DFT results

diamond-cubic Ge (Fd-3m), Al on Ge's site next to Al on Ge's site, net spin 1 μB at charge -1 and 0 μB at charge -2
functional: HISS
remark: the pair isn't bound at some charges; such barriers missed their lab check, and real ones can be far lower
classical capture barrier from the configuration-coordinate curves (electron capture at charge -1): 0.12 eV
Marcus capture barrier (electron capture at charge -1): 0.16 eV
Marcus capture barrier (hole capture at charge -2): 0.11 eV

beta-Ga2O3 (C2/m), calcium–hydrogen defect pair (Ca_Ga–H_i), Ga site in a shell of 6 O, mean radius 2.00 Å, charge states +1 and 0 with net moments of 1 μB and 0 μB respectively
functional: HISS
remark: the host also self-traps holes; such barriers missed their lab check, and real ones can be far lower
classical capture barrier from the configuration-coordinate curves (hole capture at charge 0): 0.01 eV
Marcus capture barrier (hole capture at charge 0): 0.02 eV

CuAu-I ordered In0.5Ga0.5As, gallium-site palladium (Pd_Ga), net magnetization 0 μB (q = +1), 1 μB (q = 0)
functional: HISS
remark: from an extrapolated curve; such barriers missed their lab check, and real ones can be far lower
classical capture barrier from the configuration-coordinate curves (electron capture at charge +1): 1.55 eV

monoclinic HfO2 (P21/c), Nb on Hf's site next to interstitial H, net spin 0 μB at charge +2 and 1 μB at charge +1, in a metastable form at charge +1
functional: DD-r²SCAN
remark: the pair isn't bound at some charges; from an extrapolated curve; such barriers missed their lab check, and real ones can be far lower
classical capture barrier from the configuration-coordinate curves (electron capture at charge +2): 0.77 eV

tetragonal SrTiO3, titanium-site magnesium (Mg_Ti), net magnetization 1 μB (q = -1), 0 μB (q = -2)
functional: DFT-HSE06
remark: one charge is never the lowest (negative U); depends on the cell's size; may include a distortion of the host itself; such barriers missed their lab check, and real ones can be far lower
classical capture barrier from the configuration-coordinate curves (electron capture at charge -1): 0.38 eV

gallium phosphide (GaP), gallium-site iridium (Ir_Ga), spin magnetic moments of 0 and 1 μB in charge states 0 and -1, respectively, metastable in charge state -1
functional: HISS
remark: the spin is unsure; from an extrapolated curve; such barriers missed their lab check, and real ones can be far lower
classical capture barrier from the configuration-coordinate curves (electron capture at charge 0): 1.31 eV

alpha-Al2O3 (R-3c), aluminum-site gold (Au_Al), net magnetization 1 μB (q = +1), 2 μB (q = 0)
functional: HISS
remark: from an extrapolated curve; such barriers missed their lab check, and real ones can be far lower
classical capture barrier from the configuration-coordinate curves (hole capture at charge 0): 0.41 eV

HfZrO4 (Pc), S on O's site, on the O site with 2 Hf + 1 Zr neighbours at a mean 2.11 Å, net spin 0 μB at charge +4 and 1 μB at charge +3, in a metastable form at charge +4
functional: DFT-r2SCAN
remark: it has rearranged away from the named sites; one charge is never the lowest (negative U); such barriers missed their lab check, and real ones can be far lower
classical capture barrier from the configuration-coordinate curves (electron capture at charge +4): 1.11 eV